formula & space group & case & theory & remark & result \\
\hline
orthorhombic FeSrN2 & Cmce & biaxial ε_∥ = +2.25%, (100) plane & DFT-r2SCAN & - & unit-cell parameter a 5.437 Å; cell length b 11.22 Å; cell length c 7.521 Å; volumetric mass density 4.965 g/cm3; nearest-neighbor distance averaged over all atoms 1.967 Å; shortest bond length from Fe to its first coordination sphere 1.739 Å \\
orthorhombic Mn4MoTi3 & Fmmm & - & DFT-PBEsol & - & E_f -0.28 eV atom⁻¹ \\
rhombohedral ScKTe2 & R-3m & - & DFT (LDA) & - & electron effective mass 0.54 m0 \\
rhombohedral Pb3Si4C2Ge5 & R3m & - & rSCAN & - & DOS near E_F (about ±0.4 eV) 0.178 states/eV per atom \\
orthorhombic Ni4PdCo2Pt & Pmmm & under uniaxial strain of -0.5% in the [100] direction & DFT-r2SCAN & doubtful: the cells may be in different spin or electronic states, so their differences needn't come from the stated change & magnetic moment 0.96 μB per atom \\
C4H4Cl2 & P-1 & at 3 GPa & rSCAN & - & hole effective mass (harmonic mean over directions) 2.825 m0 \\
NiAgCu12Ge2 & Imm2 & -3.6% biaxial strain in the (001) plane & DFT-r2SCAN & - & DOS near E_F (about ±0.4 eV) 0.322 states/eV per atom; average in-plane stress (tensile positive) -8.957 GPa \\
trigonal ordered CuGa0.5Al0.5O2 & P-3m1 & biaxial ε_∥ = -0.8%, (0001) plane & optB88-vdW & - & E_strain 1.556 meV per atom; average in-plane stress (tensile positive) -2.567 GPa \\